DFT results

IrSn4 (space group Ccce) by r²SCAN => reflection dip wavelength λ_dip 630 nm, R_min at the reflectivity dip 56 %
copper tin arsenide (CuSnAs) (space group P3m1) by r²SCAN => reflection dip wavelength λ_dip 470 nm, R_min at the reflectivity dip 61 %
magnesium nickel germanide (Mg2Ni3Ge2) (space group R3m) by r²SCAN => reflection dip wavelength λ_dip 440 nm, R_min at the reflectivity dip 32 %
hafnium zirconium silver nitride (Hf2ZrAgN) (space group P4/mmm) by r²SCAN => reflection dip wavelength λ_dip 520 nm, R_min at the reflectivity dip 48 %
Sc-Ru-Rh-Al compound ScRuRhAl (space group Pmmm) by r²SCAN => reflection dip wavelength λ_dip 700 nm, R_min at the reflectivity dip 38 %
Mg-Ga-Sn compound MgGaSn2 (space group Cmmm) by r²SCAN => reflection dip wavelength λ_dip 470 nm, R_min at the reflectivity dip 80 %
Sc2Pd9Au (space group P4/mmm) by r²SCAN => reflection dip wavelength λ_dip 660 nm, R_min at the reflectivity dip 46 %
Y-Pt-Zn compound Y3Pt2Zn4 (space group C2/m) by r²SCAN => reflection dip wavelength λ_dip 400 nm, R_min at the reflectivity dip 34 %
La5SbS4 (space group I4/mmm) by r2SCAN+rVV10 => reflection dip wavelength λ_dip 600 nm, R_min at the reflectivity dip 18 %
Na-Tl compound Na2Tl (space group C2221) by r²SCAN => reflection dip wavelength λ_dip 740 nm, R_min at the reflectivity dip 64 %
Zr3Rh2IrZn3 (space group P-62m) by r²SCAN => reflection dip wavelength λ_dip 630 nm, R_min at the reflectivity dip 46 %
Ca-Rh-Sn compound CaRh2Sn2 (space group I4/mmm) by r²SCAN => reflection dip wavelength λ_dip 500 nm, R_min at the reflectivity dip 42 %